First-principles data

HSE06 on r2SCAN geometries predicts that an O vacancy (charge +1; the missing O was bonded to 1 Ga and 2 Zn; nearest metals Ga at 1.5 Å, Zn at 1.8 Å, Zn at 2.1 Å, Zn at 3.4 Å and Ga at 3.6 Å) in amorphous InGaZnO4 of low density (5.24 g/cm³) (remark: not checked against measurements; a learned potential made the glass; this form is never the stable one in HSE06) has a standard deviation of the whole ESR pattern from In, Ga and H hyperfine splittings of 42.2 mT, a standard deviation of the whole ESR pattern from In, Ga and H hyperfine splittings (without the nucleus that adds most) of 12.2 mT and a participation ratio of the spin (as a share of a cell of about 170 atoms) of 0.040. HSE06 + one-dimensional multiphonon theory predicts that Pd on Hf's site in monoclinic HfO2 (P21/c) (net spin 0 μB at charge 0 and 1 μB at charge -1) (remark: the host also self-traps holes; other routes probably dominate; depends on where the coupling is taken; such values missed their lab check badly, and real capture can be far faster) has a direct multiphonon capture cross-section at 300 K (hole capture at charge -1) of 6e-20 cm², a direct multiphonon capture cross-section at 150 K (hole capture at charge -1) of 3.3e-20 cm², a direct multiphonon capture cross-section at 450 K (hole capture at charge -1) of 1.5e-19 cm², a direct multiphonon capture coefficient at 300 K (hole capture at charge -1) of 4e-13 cm³/s and an activation energy of the capture cross-section near 300 K (hole capture at charge -1) of 0.05 eV.